Computed values

HSE06 gives CsVAs<sub>2</sub>S<sub>7</sub> (space group C2, #5) a maximum local spin moment of 1.873 μB.
AM05 gives the (110) surface of Ru (elemental ruthenium) (space group Fm-3m, #225) (4.0 Å thick) a workfunction of 4.0 eV. Measurements on Ru (hcp, P63/mmc) find a work function of 4.71 eV (298 K).
PBEsol gives RuSbP (space group Pmn2<sub>1</sub>, #31) an E<sub>form</sub> of -0.4 eV per atom.
PBEsol predicts that Cr<sub>2</sub>Rh<sub>5</sub> (space group C2/c, #15) has a volume per atom of 13 A^3/atom.
r²SCAN+SOC gives N substituting for C in Zr2TiC (space group P-6m2) (1 in 8) (remark: doubtful: it includes the strain energy of another functional's geometry) a substitutional energy of -1.9 eV.
PBEsol predicts that PdRh<sub>2</sub>Se<sub>4</sub> (space group Fd-3m, #227) has an E<sub>form</sub> of -0.4 eV per atom.
r2SCAN gives VRh (space group Cmmm, #65) a density of states N(E) averaged over approximately E<sub>F</sub> ± 0.4 eV of 0.772 states/eV per atom.
PBEsol predicts that TiNbFe4 (space group P-3m1) (remark: doubtful) has a density of states N(E) averaged over approximately E<sub>F</sub> ± 0.4 eV of 1.295 states/eV per atom, a spin polarisation in the vicinity of the Fermi level of -1.54 % and a maximum local spin moment of 0.715 μB.
PBEsol gives the (100) surface of W5Mo (space group C2/m) (14.2 Å film) (remark: doubtful: this method may have relaxed the cell to another structure than the given one) a surface formation energy of 4.3 J/m2.
r²SCAN+D3(BJ) gives Sc substituting for Ta in ferroelectric LiTaO3 (space group R3c) (1 in 14) a total spin magnetic moment of the cell of 2 μB and a maximum local spin moment of 0.521 μB.
HSE06 predicts that H<sub>i</sub>[0] in Hf<sub>3</sub>NbV<sub>8</sub> (space group Cm, #8) (36-site supercell, all Δμ = 0 relative to the elemental phases) (remark: doubtful: it includes the strain energy of another functional's geometry) has an E<sub>f</sub> of -1.6 eV.
vdW-DF2 gives a (001)-oriented Sc<sub>6</sub>Ru<sub>5</sub>Ag surface (space group Immm, #71) (13.5 Å thick) (remark: doubtful: it includes the strain energy of another functional's geometry) a surface formation energy of 1.6 J/m2.